PBE0-D3(BJ)/SMD//B3LYP-D4 gives the aqueous cleavage of the Ge-Si bond of GeH3-SiH3 (a cluster model of SiGe) by OH⁻ (3 further explicit waters, etchant at 1 mol/L, direct path with no adduct) (remark: this method missed its lab check) a Gibbs energy of the reactant complex relative to the separated reactants (25 °C) of 30.3 kJ/mol, a Gibbs energy of the first transition state relative to the separated reactants (Ge-O forms and Ge-Si breaks, 25 °C) of 113.7 kJ/mol, a Gibbs energy of the intermediate relative to the separated reactants (with the bond broken and a new group on the center, 25 °C) of 103.3 kJ/mol, a Gibbs energy of the second transition state relative to the separated reactants (H transfer, 25 °C) of 106.6 kJ/mol and a Gibbs energy of the product complex relative to the separated reactants (25 °C) of 30.2 kJ/mol.
ωB97M-V/C-PCM//B3LYP-D4 gives the aqueous cleavage of the Si-O bond of Si(OH)2-O in the ring Si(OH)2O(Si(OH)2O) (a cluster model of strained SiO2) by water (helped by H3PO4) (extra explicit waters: 3, etchant: 1 M, mechanism: associative) (remark: this method missed its lab check) a Gibbs energy of the reactant complex relative to the separated reactants (25 °C) of 28.7 kJ/mol, a Gibbs energy of the first transition state relative to the separated reactants (Si-O forms, 25 °C) of 35.8 kJ/mol, a Gibbs energy of the first intermediate relative to the separated reactants (adduct, 25 °C) of 13.6 kJ/mol, a Gibbs energy of the second intermediate relative to the separated reactants (adduct, 25 °C) of 37.2 kJ/mol and a Gibbs energy of the product complex relative to the separated reactants (25 °C) of -74.1 kJ/mol.
r2SCAN-D4/SMD//B3LYP-D4 gives the aqueous cleavage of the Si-O bond of Si(OH)2-O in the ring Si(OH)2O(SiH2O) (a cluster model of strained SiO2) by water (helped by H3PO4) (extra explicit waters: 3, etchant: 1 M, mechanism: associative) (remark: this method missed its lab check) a Gibbs energy of the reactant complex relative to the separated reactants (25 °C) of 14.0 kJ/mol, a Gibbs energy of the first transition state relative to the separated reactants (Si-O forms, 25 °C) of 28.2 kJ/mol, a Gibbs energy of the intermediate relative to the separated reactants (adduct, 25 °C) of 14.1 kJ/mol and a Gibbs energy of the product complex relative to the separated reactants (25 °C) of -91.4 kJ/mol.
ωB97M-V/C-PCM//B3LYP-D4 predicts that H2O2-mediated oxidation of the silicon model compound Si(SiH3)3–H at the Si–H bond in aqueous solution (with 3 extra water molecules treated explicitly, 1 mol L⁻¹ etchant, oxidation via a multistep mechanism) (remark: this method missed its lab check) has a Gibbs energy of the reactant complex relative to the separated reactants (25 °C) of 33.0 kJ/mol, a Gibbs energy of the first transition state relative to the separated reactants (Si-O forms and 2 H transfers, 25 °C) of 123.1 kJ/mol, a Gibbs energy of the intermediate relative to the separated reactants (adduct, 25 °C) of 121.3 kJ/mol, a Gibbs energy of the second transition state relative to the separated reactants (H-O forms, Si-H breaks and O-O breaks, 25 °C) of 154.8 kJ/mol and a Gibbs energy of the product complex relative to the separated reactants (25 °C) of -375.3 kJ/mol.